DFT results

rocksalt LaS, (100) face
functional: r2SCAN+rVV10
surface energy: 0.80 J/m^2

B$_{8}$N$_{8}$O$_{6}$Ti$_{3}$ in P-1, (001) face
functional: DFT (r2SCAN)
surface energy: 0.06 J/m^2

Eu$_{4}$N$_{4}$Zr in C2/c, (151) face
functional: DFT (r2SCAN)
surface energy: 0.68 J/m^2

Mn$_{2}$RuV$_{5}$ in P4/mmm, (312) face
functional: DFT (r2SCAN)
surface energy: 2.86 J/m^2

Ga31SbAs8P24 in R3m, (11-20) surface
functional: DFT (r2SCAN)
surface energy: 0.73 J/m^2

Lu$_{2}$Mg$_{2}$Si$_{2}$Te in R-3m, (01-18) face
functional: r2SCAN+rVV10
surface energy: 0.93 J/m^2

LiLa2BiO6 in P21/c, (011) surface
functional: DFT (r2SCAN)
surface energy: 0.87 J/m^2

hcp Cd in P63/mmc, (10-13) surface
functional: r2SCAN+rVV10
surface energy: 0.75 J/m^2
lab value: Cd (phase not stated): mean surface energy = 0.675 J/m² (563 to 573 K)

La2Sb2O7Cl2 in C2/m, (11-1) surface
functional: DFT (r2SCAN)
surface energy: 0.80 J/m^2

CCl$_{2}$LaSc in P2$_{1}$/m, (001) face
functional: DFT (r2SCAN)
surface energy: 0.03 J/m^2

Cu$_{2}$O$_{2}$Sr in Immm, (011) face
functional: DFT (r2SCAN)
surface energy: 0.58 J/m^2

NaCu4Zn5Sn2 in P4/mbm, (100) surface
functional: DFT (r2SCAN)
surface energy: 0.85 J/m^2

Zn4PS2Br in I-4, (103) surface
functional: DFT (r2SCAN)
surface energy: 0.55 J/m^2

NTiZr$_{2}$ in Immm, (105) face
functional: DFT (r2SCAN)
surface energy: 1.90 J/m^2

AlN$_{2}$Zr$_{3}$ in P6$_{3}$/mmc, (10-11) face
functional: DFT (r2SCAN)
surface energy: 1.83 J/m^2

Ni6TiO8 in Cmcm, (110) surface
functional: DFT (r2SCAN)
surface energy: 1.46 J/m^2

Cu$_{7}$Fr in C2/m, (001) face
functional: r2SCAN+rVV10
surface energy: 0.09 J/m^2

Ga$_{3}$InSe$_{5}$ in P1, (11-2) face
functional: DFT (r2SCAN)
surface energy: 0.32 J/m^2

CHf$_{2}$Si in P6$_{3}$/mmc, (20-21) face
functional: DFT (r2SCAN)
surface energy: 2.07 J/m^2

La$_{8}$N$_{16}$SrZr$_{7}$ in P1, (103) face
functional: DFT (r2SCAN)
surface energy: 0.89 J/m^2

SrLa2IrO6 in P21/c, (11-2) surface
functional: DFT (r2SCAN)
surface energy: 1.04 J/m^2

LaP in P6$_{3}$/mmc, (11-22) face
functional: DFT (r2SCAN)
surface energy: 1.03 J/m^2

AgAlCd$_{2}$O$_{4}$ in I-42m, (213) face
functional: DFT (r2SCAN)
surface energy: 1.09 J/m^2

Zr3H5 in C2/m, (010) surface
functional: DFT (r2SCAN)
surface energy: 1.52 J/m^2

ordered In$_{0.5}$Ga$_{0.5}$N in Pmc2$_{1}$, (130) face
functional: DFT (r2SCAN)
surface energy: 1.65 J/m^2

AlCrMn$_{2}$ in Fm-3m, (100) face
functional: DFT (r2SCAN)
surface energy: 1.75 J/m^2

BePTi in P6$_{3}$/mmc, (10-14) face
functional: DFT (r2SCAN)
surface energy: 0.80 J/m^2

CZr$_{3}$ in P-3m1, (0001) face
functional: r2SCAN+rVV10
surface energy: 1.87 J/m^2

ordered Hg$_{0.75}$Zn$_{0.25}$Se in I-42m, (110) face
functional: r2SCAN+rVV10
surface energy: 0.36 J/m^2

Zn3BeO4 in Pmn21, (110) surface
functional: DFT (r2SCAN)
surface energy: 1.19 J/m^2

Li$_{2}$Rh$_{3}$Sn in P-3m1, (10-13) face
functional: r2SCAN+rVV10
surface energy: 1.90 J/m^2

GeLi$_{2}$Ni in F-43m, (110) face, no spin
functional: DFT (r2SCAN)
surface energy: 1.00 J/m^2